Relaxed structures from a DFT study of randomly placed Hf atoms on Al sites in Al (Fm-3m); 2.9 per 100 lattice sites

They can include metastable forms, forms that only their symmetry keeps from distorting, and reference structures, such as a clean host or a free molecule. Many lattices were held, and may come from another functional. Learned potentials proposed many of the starting structures, and made any amorphous part.

A periodic cell (202 Al and 6 Hf atoms), relaxed in PBEsol with the lattice free:
208
Lattice="4.039 -10.0519 10.0574 4.0338 -8.0685 -12.0937 14.113 6.0325 0.0108" pbc="T T T"
Al 6.006 -8.039 -10.052
Al 10.067 -4.025 -10.068
Al 14.085 -4.046 -10.07
Al 18.115 -4.006 -10.092
Al 16.085 -2.009 -10.09
Al 12.069 -6.057 -10.04
Al 8.036 -5.99 -10.047
Al 10.092 -10.083 -8.076
Al 4.008 -8.061 -8.082
Al 8.056 -8.07 -8.061
Al 12.093 -8.068 -8.071
Al 16.116 -4.039 -8.054
Al 14.113 -2.024 -8.07
Al 16.126 -0.011 -8.068
Al 6.035 -10.085 -8.038
Al 10.046 -6.053 -8.035
Al 14.111 -6.054 -8.045
Al 18.152 -6.052 -8.043
Al 6.054 -6.045 -8.048
Al 12.092 -4.051 -8.042
Al 8.054 -4.017 -8.042
Al 10.089 -12.07 -6.059
Al 12.112 -10.061 -6.069
Al 18.149 -8.057 -6.052
Al 4.048 -6.067 -6.065
Al 16.126 -2.056 -6.052
Al 14.105 -0.02 -6.051
Al 6.072 -12.09 -6.049
Al 8.066 -10.079 -6.034
Al 6.057 -8.066 -6.039
Al 10.074 -8.08 -6.045
Al 14.122 -8.057 -6.047
Al 12.092 -6.068 -6.047
Al 16.135 -6.064 -6.025
Al 8.068 -6.037 -6.024
Al 14.122 -4.059 -6.036
Al 18.128 -4.058 -6.035
Al 2.047 -4.029 -6.041
Al 6.055 -4.034 -6.022
Al 10.08 -4.037 -6.038
Al 8.063 -2.018 -6.035
Al 12.094 -2.027 -6.039
Al 10.075 -14.068 -4.051
Al 18.14 -10.062 -4.053
Al 4.04 -8.092 -4.05
Al 8.07 -12.08 -4.034
Al 12.103 -12.055 -4.046
Al 16.128 -12.077 -4.036
Al 6.059 -10.077 -4.032
Al 10.091 -10.067 -4.032
Al 14.118 -10.061 -4.046
Al 8.08 -8.056 -4.014
Al 12.105 -8.061 -4.045
Al 16.131 -8.069 -4.026
Al 20.167 -8.062 -4.047
Al 6.063 -6.053 -4.018
Al 10.094 -6.052 -4.029
Al 14.114 -6.063 -4.014
Al 18.147 -6.071 -4.026
Al 16.13 -4.058 -4.017
Al 4.041 -4.033 -4.014
Al 8.086 -4.028 -4.01
Al 12.11 -4.045 -4.036
Al 6.072 -2.015 -4.016
Al 10.078 -2.026 -4.031
Al 14.107 -2.039 -4.035
Al 8.069 -0.012 -4.027
Al 12.092 -0.012 -4.05
Hf 16.137 -0.045 -4.031
Al 14.136 2.01 -4.037
Al 12.106 1.996 -2.058
Al 10.019 -16.063 -2.024
Al 8.057 -14.081 -2.036
Al 12.094 -14.077 -2.034
Al 16.124 -14.093 -2.017
Al 6.055 -12.07 -2.033
Al 10.092 -12.066 -2.027
Al 14.118 -12.065 -2.041
Al 18.123 -12.069 -2.03
Al 22.135 -12.084 -2.034
Al 8.071 -10.076 -2.017
Al 12.101 -10.056 -2.035
Al 16.125 -10.065 -2.023
Al 20.149 -10.054 -2.043
Al 6.055 -8.069 -2.021
Al 10.093 -8.055 -2.022
Al 14.119 -8.061 -2.025
Al 18.144 -8.057 -2.027
Al 4.045 -6.095 -2.022
Al 16.13 -6.064 -2.006
Al 8.082 -6.045 -2.005
Al 12.109 -6.042 -2.019
Al 6.079 -4.051 -2.001
Al 18.14 -4.052 -2.022
Al 2.039 -4.049 -2.015
Al 10.113 -4.042 -2.017
Al 14.123 -4.041 -2.018
Al 16.128 -2.05 -1.997
Hf 4.058 -2.021 -1.964
Al 8.101 -2.023 -1.999
Al 12.118 -2.014 -2.038
Al 6.063 0.039 -1.982
Al 10.111 -0.008 -2.033
Al 14.128 -0.003 -2.007
Al 14.092 4.025 -2.015
Al 8.04 -16.09 -0.04
Al 10.08 -14.062 -0.014
Al 8.068 -12.067 -0.024
Al 12.104 -12.064 -0.016
Al 16.119 -12.078 -0.006
Al 6.054 -10.066 -0.016
Al 10.091 -10.065 -0.013
Al 14.119 -10.063 -0.017
Al 18.134 -10.053 -0.026
Al 4.03 -8.089 -0.003
Al 8.067 -8.063 -0.001
Al 16.134 -8.058 0
Al 12.103 -8.047 -0.021
Al 20.169 -8.045 -0.02
Al 6.057 -6.068 -0.001
Al 10.085 -6.052 -0.005
Al 14.116 -6.047 0
Al 18.146 -6.05 0.01
Al 4.048 -4.123 -0.002
Al 8.094 -4.027 0.004
Al 12.127 -4.039 -0.019
Al 16.134 -4.049 0.009
Al 1.955 -2.013 0
Al 6.101 -1.992 0.025
Al 10.14 -2.017 -0.014
Al 14.131 -2.023 0.012
Al 8.093 -0.001 0.009
Al 12.136 -0.006 -0.023
Al 16.154 -0.045 0.036
Hf 3.982 0.11 0.03
Al 6.064 2.036 0.011
Al 10.094 2.018 -0.01
Al 14.126 2.014 -0.026
Al 12.071 4.028 -0.031
Al 8.072 -14.094 1.986
Al 6.068 -12.078 1.991
Al 10.084 -12.084 2.005
Al 14.116 -12.076 2.006
Al 8.075 -10.072 1.995
Al 12.099 -10.068 1.99
Al 16.133 -10.069 2.003
Al 6.064 -8.075 2.009
Al 10.082 -8.054 1.993
Al 14.115 -8.063 1.986
Al 18.16 -8.065 2.003
Al 4.056 -6.091 2.038
Al 12.104 -6.053 1.99
Al 16.147 -6.056 2.023
Al 8.067 -6.042 2.001
Al 2.004 -4.073 2.02
Al 18.153 -4.054 2.025
Al 6.082 -4.036 2.002
Al 10.102 -4.037 2.009
Al 14.121 -4.048 2.011
Hf 4.001 -2.064 1.995
Al 8.104 -1.995 2.01
Al 12.118 -2.034 1.994
Al 16.141 -2.049 2.038
Al 6.042 0.013 2.02
Al 10.094 0.004 2.021
Al 14.137 -0.016 2.025
Hf 12.114 2.014 1.999
Al 8.079 -12.075 4.019
Al 6.077 -10.066 4.015
Al 10.082 -10.061 4.011
Al 14.101 -10.062 4.008
Al 4.043 -8.083 4.043
Al 12.084 -8.06 4.003
Al 16.143 -8.066 4.005
Al 8.072 -8.044 4.009
Al 10.092 -6.05 4.007
Al 18.162 -6.05 4.037
Al 6.065 -6.044 4.015
Al 14.108 -6.048 3.999
Al 4.046 -4.049 4.034
Al 8.083 -4.014 4.015
Al 12.107 -4.038 4.019
Al 16.132 -4.045 4.034
Al 10.108 -2.01 4.018
Al 14.122 -2.016 4.013
Al 12.11 -0.008 4.033
Al 16.148 -0.017 4.035
Al 6.068 -12.045 6.047
Al 8.077 -10.037 6.041
Al 6.052 -8.033 6.033
Al 10.07 -8.039 6.03
Al 14.12 -8.041 5.985
Al 16.131 -6.051 6.019
Al 4.033 -6.038 6.047
Al 8.072 -6.005 6.024
Al 12.097 -6.014 6.006
Al 10.086 -4.01 6.047
Al 14.104 -4.011 6.035
Al 12.104 -2.002 6.039
Al 16.124 -2.005 6.028
Al 18.147 -4.021 6.051
Al 4.01 -8.037 8.04
Al 8.037 -7.979 8.04
Hf 12.137 -8.019 8.03
Al 10.08 -6.003 8.042
Al 14.139 -6.012 8.022
Al 16.11 -4.012 8.036
Al 6.014 -10.032 8.053

A periodic cell (202 Al and 6 Hf atoms), relaxed in PBEsol with the lattice free:
208
Lattice="4.0586 -8.0742 -12.1007 -12.0583 4.0651 -8.0466 8.0234 12.0921 -4.052" pbc="T T T"
Al -2.005 4.056 -22.177
Al 0.001 6.097 -22.184
Al -4.007 0.05 -20.177
Al -1.99 2.054 -20.169
Al -3.988 4.067 -20.153
Al 0.035 4.056 -20.164
Al 6.021 6.046 -20.152
Al -1.978 6.07 -20.171
Al 2.025 6.086 -20.173
Al 0.024 8.095 -20.172
Al -6 -1.97 -20.147
Al -3.981 -1.979 -18.177
Al -5.999 0.041 -18.154
Al -1.979 0.034 -18.16
Al -3.989 2.049 -18.163
Al 0.016 6.073 -18.15
Al -1.988 8.082 -18.173
Al 2.038 8.072 -18.171
Al 0.032 10.088 -18.155
Al -2 12.1 -18.156
Al -6.003 -3.987 -18.146
Al -7.999 -1.977 -18.124
Al 2.046 0.023 -18.13
Al 0.04 2.039 -18.137
Al 4.047 2.017 -18.131
Al 2.028 4.041 -18.132
Al 6.033 4.027 -18.139
Al -1.976 4.07 -18.147
Al 4.027 6.047 -18.147
Al -3.994 6.071 -18.147
Al -3.989 0.017 -16.151
Al -3.986 -4.032 -16.136
Al 0.018 -4.042 -16.116
Al -5.982 -1.997 -16.146
Al -1.98 -2.002 -16.137
Al 2.036 -2.025 -16.132
Al -8.006 0.019 -16.122
Al 0.034 0.002 -16.128
Al 4.044 0 -16.112
Al -5.995 2.038 -16.138
Al -1.984 2.034 -16.148
Al 2.039 2.004 -16.112
Al 6.047 2.007 -16.139
Al 0.015 4.032 -16.12
Al 4.027 4.015 -16.121
Al 8.042 4.027 -16.138
Al -3.985 4.072 -16.135
Al 2.013 6.023 -16.143
Al 6.049 6.032 -16.124
Al -5.985 6.084 -16.111
Al -1.992 6.074 -16.139
Al 4.037 8.038 -16.145
Al -4.018 8.097 -16.143
Al 0.009 8.084 -16.149
Al -2.005 10.1 -16.145
Al 2.044 10.082 -16.135
Al -1.943 -0.004 -14.155
Al -3.986 2.056 -14.154
Al 0.023 -6.051 -14.088
Al 2.046 -4.053 -14.11
Al -1.983 -4.043 -14.086
Al -3.987 -2.037 -14.135
Al 0.045 -2.03 -14.111
Al 4.049 -2.023 -14.111
Al 8.027 -2.02 -14.136
Al -6.013 0.012 -14.139
Al 2.06 -0.025 -14.111
Al 6.058 -0.004 -14.113
Al -8.02 2.032 -14.111
Al 0.039 1.998 -14.121
Al 4.05 1.992 -14.111
Al 8.059 2.007 -14.129
Al -1.998 4.04 -14.128
Al 2.02 4.016 -14.108
Al 6.05 4.014 -14.115
Al 10.061 4.026 -14.134
Al -5.977 4.08 -14.111
Al -0.019 6.047 -14.103
Al 4.052 6.007 -14.111
Al 8.072 6.048 -14.123
Al -3.994 6.102 -14.11
Hf 2.039 8.01 -14.104
Al -6.027 8.103 -14.104
Al -2.023 8.103 -14.142
Al 6.06 8.058 -14.13
Al -4.065 10.126 -14.132
Al 0.022 10.103 -14.125
Al -2.046 12.165 -14.14
Hf -3.958 0.018 -12.17
Al 4.032 -8.05 -12.092
Al 2.042 -6.052 -12.076
Al 0.048 -4.034 -12.092
Al 4.05 -4.027 -12.082
Al -1.963 -2.041 -12.088
Al 2.058 -2.026 -12.091
Al 6.055 -2.012 -12.114
Al -8.033 0.024 -12.092
Al 0.048 -0.021 -12.112
Al 4.062 -0.01 -12.093
Al -10.056 2.04 -12.105
Al -6.01 2.044 -12.129
Al -1.961 2.018 -12.135
Al 2.049 1.988 -12.104
Al 6.063 2.01 -12.104
Al 0.02 4.011 -12.107
Al 4.029 4.008 -12.1
Al 8.063 4.014 -12.119
Al -8.019 4.067 -12.096
Al -4.012 4.052 -12.101
Al -2.009 6.042 -12.092
Al 2.032 6.018 -12.068
Al 6.057 6.037 -12.102
Al 10.073 6.039 -12.121
Al -6.019 6.109 -12.088
Al 4.061 8.033 -12.086
Al -4.046 8.104 -12.089
Al -0.009 8.079 -12.109
Al 8.067 8.051 -12.125
Al 2.057 10.049 -12.084
Al -6.072 10.108 -12.089
Hf -2.046 10.181 -12.128
Al 0.001 12.124 -12.12
Al -4.089 12.162 -12.088
Al -2.06 14.172 -12.111
Al 2.044 -4.033 -10.08
Al -3.986 -2.004 -10.087
Al 0.044 -2.014 -10.092
Al 4.044 -2.018 -10.078
Al -5.985 0.039 -10.11
Al -1.984 0.006 -10.085
Al 2.047 -0.004 -10.073
Al 6.061 -0.004 -10.089
Al -4.011 2.01 -10.096
Al 0.04 1.987 -10.12
Al 4.055 2.007 -10.077
Al -8.042 2.069 -10.098
Al -1.987 4.007 -10.093
Al 2.024 3.996 -10.08
Al 6.04 4.029 -10.09
Al -10.053 4.085 -10.072
Al -6.016 4.063 -10.088
Al 0.019 6.035 -10.073
Al 4.025 6.034 -10.065
Al 8.057 6.033 -10.113
Al -8.043 6.093 -10.074
Al -4.04 6.081 -10.057
Al 6.041 8.043 -10.091
Al -6.072 8.124 -10.094
Al 2.03 8.055 -10.058
Al -4.049 10.126 -10.072
Al 0.017 10.103 -10.094
Al 4.021 10.066 -10.081
Al 1.984 12.098 -10.059
Al -2.041 12.182 -10.082
Al -0.047 14.159 -10.08
Hf -1.995 8.069 -10.04
Al -1.98 -2.027 -8.072
Al 2.034 -2.031 -8.054
Al 0.034 -0.02 -8.079
Al -1.999 1.983 -8.11
Al 2.037 2 -8.061
Al 0 4.023 -8.083
Al 4.033 4.014 -8.065
Al -8.047 4.093 -8.072
Al -4.01 4.062 -8.06
Al 6.024 6.042 -8.079
Al -6.047 6.118 -8.07
Al 8.031 8.045 -8.103
Al 4.026 8.067 -8.057
Al 2.01 10.094 -8.051
Al 6.017 10.072 -8.09
Al -0.024 12.126 -8.064
Al 3.983 12.111 -8.059
Al -4.002 -0.011 -8.037
Al 4.063 -0.007 -8.049
Hf -6.03 2.043 -8.031
Al -1.995 6.042 -8.047
Al 2.005 6.052 -8.043
Al -4.045 8.109 -8.049
Al 0.025 8.092 -8.031
Al -2.012 10.123 -8.036
Al 0.017 -2.051 -6.054
Al 2.028 -0.011 -6.05
Hf -0.033 2.007 -6.05
Al 1.997 4.035 -6.058
Al -2.024 4.058 -6.053
Al 4 6.05 -6.052
Al 5.996 8.067 -6.06
Al 4 10.097 -6.059
Al 7.997 10.096 -6.068
Al 6.006 12.105 -6.054
Al -2.02 -0.035 -6.046
Al -4.039 2.033 -5.991
Al 4.053 2.015 -6.049
Al -6.045 4.076 -6.028
Al -4.029 6.077 -6.039
Al -0.017 6.08 -6.036
Al 2.007 8.089 -6.031
Al 3.982 4.026 -4.06
Al -0.004 -0.011 -4.027
Al -2.022 2.017 -3.996
Al 2.017 2.005 -4.029
Al -0.017 4.033 -4.024
Al 1.975 6.054 -4.033
Al 3.987 8.068 -4.035
Al 5.987 10.09 -4.05
Al -0.01 2.028 -1.99
Al 1.981 4.032 -2.027

A periodic cell (202 Al and 6 Hf atoms), relaxed in PBEsol with the lattice free:
208
Lattice="-0.0051 8.0617 12.1271 -0.0171 -12.0752 8.0732 16.0673 0.0126 -0.0152" pbc="T T T"
Al 16.041 -1.981 1.923
Hf 4.062 -1.998 1.969
Al 8.036 -2.002 1.997
Al 12.056 -1.986 1.989
Al 2 0.015 2.015
Al 6.043 0.037 2.013
Al 10.053 0.008 2.013
Al 14.05 0.037 1.988
Al 14.023 -6.063 4.047
Al 6.025 -6.029 4.028
Al 16.048 -4.091 4.003
Al 3.999 -4.013 4.036
Al 8.037 -4.014 4.028
Al 12.039 -4.01 4.025
Al 6.045 -2.005 4.041
Al 10.04 -2.002 4.037
Hf 14.108 -2.016 4.019
Al 4.008 -0.005 4.049
Al 8.037 0.006 4.035
Al 12.057 0.017 4.032
Al 16.033 0.095 4.027
Al 6.033 2.021 4.036
Al 10.031 2.024 4.034
Al 14.03 2.071 4.037
Hf 1.894 -2.008 4.074
Al 2.015 2.047 4.054
Al 16.048 -6.063 6.023
Al 4.007 -6.031 6.03
Al 8.019 -6.022 6.043
Al 12.036 -6.036 6.046
Al 10.038 -4.013 6.042
Al 10.038 0.007 6.045
Al 8.027 2.005 6.046
Al 12.04 2.022 6.045
Al 2.011 -8.062 6.062
Al 6.034 -8.051 6.05
Al 14.044 -8.07 6.075
Al 10.015 -8.032 6.059
Al 1.985 -4.044 6.069
Al 6.004 -4.003 6.058
Al 14.045 -4.029 6.077
Al 3.983 -2.018 6.082
Al 8.033 -2.007 6.064
Al 12.051 -2.001 6.056
Al 16.039 -2 6.131
Al 1.988 0.012 6.094
Al 6.009 -0.011 6.052
Al 14.042 0.029 6.059
Al 4.011 2.017 6.054
Al 16.056 2.05 6.051
Al 2.014 4.018 6.084
Al 6.042 4.031 6.053
Al 10.03 4.025 6.056
Al 14.045 2.031 8.043
Al 8.037 -12.06 8.065
Al 4.005 -12.045 8.059
Al 2.003 -10.06 8.107
Al 10.035 -10.055 8.074
Al 6.023 -10.037 8.09
Al 14.04 -10.036 8.091
Al -0.003 -8.045 8.092
Al 4.004 -8.023 8.08
Al 8.027 -8.035 8.072
Al 12.028 -8.036 8.081
Al 1.994 -6.025 8.053
Al 6.015 -6.027 8.052
Al 10.034 -6.014 8.055
Al 14.04 -6.033 8.071
Al 3.991 -4.015 8.085
Al 8.025 -4.02 8.066
Al 12.044 -4.008 8.072
Al 16.054 -4.022 8.094
Al 2.004 -2.013 8.124
Al 6.021 -2.011 8.095
Al 10.03 -1.997 8.067
Al 14.027 -2.005 8.116
Al 4.011 -0.013 8.087
Al 8.019 0.007 8.062
Al 12.036 0.008 8.051
Al 16.048 0.017 8.088
Al 2.001 2.005 8.09
Al 6.019 2.015 8.059
Al 10.035 2.007 8.066
Al -0.001 4.016 8.09
Al 4.021 4.007 8.074
Al 8.04 4.016 8.083
Al 12.035 4.027 8.068
Al 4.007 -10.03 10.118
Al 8.031 -10.047 10.094
Al 12.035 -10.039 10.097
Al 16.045 -10.014 10.104
Al 2 -8.017 10.094
Al 6.022 -8.014 10.094
Al 10.024 -8.039 10.079
Al 14.028 -8.005 10.1
Al 4.01 -6.011 10.082
Al 8.033 -6.024 10.078
Al 12.02 -6.012 10.078
Al 16.046 -6.015 10.086
Al 1.996 -4.006 10.106
Al 6.024 -4.025 10.09
Al 10.029 -4.003 10.088
Al 14.028 -4.015 10.115
Al 4.021 -1.999 10.117
Al 8.031 -1.997 10.081
Al 12.015 -1.991 10.1
Al 16.041 -1.987 10.114
Al 2.008 0.028 10.106
Al 6.023 0.013 10.089
Al 10.014 0.019 10.078
Al 14.032 0.033 10.077
Al 4.021 2.014 10.093
Al 8.025 2.029 10.087
Al 12.029 2.024 10.068
Al 16.052 2.033 10.092
Al 2.01 4.01 10.11
Al 6.033 4.032 10.085
Al 10.039 4.032 10.092
Al 14.04 4.042 10.061
Al -0.005 6.042 10.073
Al 4.036 6.035 10.081
Al 8.054 6.046 10.096
Al 12.027 6.059 10.071
Al 14.033 6.08 12.033
Al 4.039 -8.022 12.115
Al 8.026 -8.045 12.108
Al 12.007 -8.016 12.114
Al 16.029 -8.013 12.123
Hf 2 -6.019 12.141
Al 6.043 -6.019 12.111
Al 10.019 -6.024 12.099
Al 14.008 -6.01 12.118
Al 4.023 -4.001 12.117
Al 8.035 -4.008 12.105
Al 12.017 -4.006 12.113
Al 16.039 -3.985 12.128
Al 2 -1.97 12.109
Al 6.032 -2.002 12.11
Al 10.011 -1.989 12.107
Al 14.021 -1.999 12.113
Al 4.019 0.008 12.121
Al 8.014 0.021 12.1
Al 11.992 0.035 12.082
Al 16.048 0.033 12.108
Al 2.002 2.019 12.136
Al 6.017 2.012 12.123
Al 10.02 2.041 12.107
Al 14.033 2.053 12.081
Al 4.019 4.019 12.105
Al 8.037 4.044 12.118
Al 12.042 4.058 12.1
Al 16.054 4.066 12.091
Al 2.02 6.051 12.074
Al 6.052 6.055 12.084
Al 10.044 6.059 12.108
Al 14.025 -8.019 14.122
Al 4.034 -6.042 14.147
Al 8.028 -6.028 14.134
Al 12.013 -6.029 14.125
Al 16.036 -6.035 14.144
Al 2.005 -4.015 14.143
Al 6.031 -4.022 14.13
Al 10.018 -4.015 14.129
Al 14.029 -4.025 14.127
Al 4.035 -2.012 14.124
Al 8.024 -2.004 14.132
Al 12.001 -2.009 14.128
Al 16.042 -1.979 14.131
Al 2.02 -0.009 14.132
Al 6.027 -0.003 14.137
Al 10.008 0.021 14.128
Hf 13.977 0.047 14.113
Al -0.007 1.998 14.141
Al 4.006 2 14.138
Al 8.022 2.031 14.132
Al 11.994 2.067 14.128
Al 1.995 4.043 14.118
Al 6.03 4.016 14.133
Al 10.035 4.055 14.14
Al 14.041 4.059 14.081
Al 6.038 -6.034 16.143
Al 10.021 -6.031 16.149
Al 14.022 -6.032 16.14
Al 12.019 -4.01 16.139
Al 16.045 -4.016 16.143
Al 14.009 -2.002 16.137
Al 16.041 -0.018 16.134
Al 2.006 1.985 16.135
Al 1.997 -6.064 16.168
Al 4.043 -4.047 16.15
Al 8.035 -4.018 16.154
Hf 2.04 -2.036 16.175
Al 6.042 -2.017 16.157
Al 10.014 -1.987 16.159
Al 4.049 -0.005 16.159
Al 8.022 0.02 16.165
Al 11.995 0.01 16.165
Al 10.01 2.028 16.154
Al 14.032 -3.99 18.138
Al 2.009 -4.027 18.189
Al 6.032 -4.009 18.163
Al 10.03 -4 18.164
Al -0.016 -2.003 18.194
Al 4.032 -2.008 18.206
Al 8.034 -1.996 18.192
Al 12.021 -1.986 18.183
Al -0.019 -4.007 20.182
Al 12.033 -3.998 20.175
